Computed values

Compound  Symmetry  System  Functional  Remark  Result
Ru(Me-amd)2(CO)2 adsorbed on Ru(10-15) precovered with 5.9 O per nm²  -  1.69 nm² cell, Me-amd: N,N'-dimethylacetamidinate  rev-vdW-DF2  this method missed its lab check on clean surfaces; the layer rearranges into a higher form than its reference, and a lower one may exist; an adsorbed state may be short-lived; the search may have missed a lower arrangement of the layer; it binds differently on the clean surface  ΔΔE_ads vs. clean surface (positive = weaker binding) 1.79 eV
reaction AlH2(Me-amd)* → AlH(Me-amd)* + H* on Al-terminated Ni2Al3(10-11)  -  Me-amd: N,N'-dimethylacetamidinate  RPBE//rev-vdW-DF2  this method puts whole depositions too far uphill  ΔE_r (each adsorbed species calculated separately) -0.24 eV
clean Cu(111) surface  -  Si atom (in SiH2; bonded to 2 H, and to 3 Cu of the surface) of the adsorbed product of the step SiH2Cl* → SiH2* + Cl* (earlier: SiH2Cl2 dissociates at its bond to Cl), coverage 1.14 per nm²  RPBE ΔSCF on r2SCAN+rVV10 geometries  its lab check passed, but had no case like this; the product may have lower forms  BE(Si 2p3/2) relative to the Fermi edge with single-line experimental calibration 99.16 eV
a-InGaZnO₄ with 6.9 surface OH sites per nm²  -  band of the bend of OH bonded to Ga and In (the higher in wavenumber of 2 such; one mode per cell) at the reacting site before the step O-H* + O-HfCl3* → (O)2HfCl2* + HCl (earlier: HfCl4 binds at O-H and loses Cl as HCl), 1.2 nm² cell  r2SCAN+rVV10  not checked against measurements; one small patch, and a learned potential made the glass  infrared intensity I_⊥ (per cell, field perpendicular to the surface plane) 6.4 km/mol
gallium nitride  -  arsenic on the nitrogen site next to boron on the gallium site, charge +1, spin 1/2, about Cs symmetry, nucleus: N with 1 B at 1.57 Å and 3 Ga at 2.01 to 2.06 Å, 2.87 Å from the atom with the most spin, mean of 3 alike  PBEsol on HSE06 geometries  -  ¹⁴N Fermi contact hyperfine constant 8.58 MHz; ¹⁴N dipolar HFCC A_dip (A∥ = A_iso + 2A_dip) 4.06 MHz; ¹⁴N nuclear quadrupole coupling constant -0.82 MHz; Voronoi spin population of the atom 0.080 electrons
Al₃InP₄  P4̄3m  nickel on the indium site, an ordered alloy  DD-RSH-CAM  this method missed its lab check  maximum stable charge state 0.00 e; lowest stable charge state q -1 e
amorphous In-Ga-Zn oxide (In:Ga:Zn = 1:4:1)  -  O atom (bonded to 1 In and 2 Ga at 1.84 to 2.14 Å), defect-free, quenched sample 8  r2SCAN with semicore states  such values missed their lab check; a learned potential made the glass  ¹⁷O C_Q 5.30 MHz
non-crystalline In–Ga–Zn oxide with [In]:[Ga]:[Zn] = 5:1:6  -  O atom (bonded to 3 In; 3.35 Å from the defect) at interstitial H (charge -1; as a hydroxyl; nearest metals Zn at 2.5 Å, Zn at 2.6 Å, Ga at 2.6 Å, Zn at 2.7 Å and Zn at 3.0 Å)  r2SCAN  such values missed their lab check; a learned potential made the glass; it may ionize in a larger cell; metals trap two of the electrons, and in HSE06 such forms are almost never as stable as charge +1; includes a lasting rearrangement of the glass  ¹⁷O C_Q 5.67 MHz; electric field gradient asymmetry parameter 0.34